AgLaOS (space group Cmme, #67) / hybrid DFT (HSE06) / calculated direct band gap: 2.814 eV
Mg3Cd2ZnSe6 (space group P-4m2) / hybrid DFT (HSE06) / calculated direct band gap: 2.563 eV
ordered Ga₀.₂Al₀.₈As (space group I4̄, #82) / DD-RSH-CAM / calculated direct band gap: 2.618 eV
ScAlCO (space group P63mc) / WC / calculated direct band gap: 2.254 eV
PbCd4Te2Se3 (space group Cm) / evGW@r2SCAN / calculated direct band gap: 2.344 eV
β-TeO₃ / r2SCAN0+SOC / calculated direct band gap: 4.010 eV
Mg₂C₃ (space group Pnnm, #58) / vdW-DF3-opt1 / calculated direct band gap: 2.607 eV
CaSrNH (space group R3m, #160) / DSH / calculated direct band gap: 3.505 eV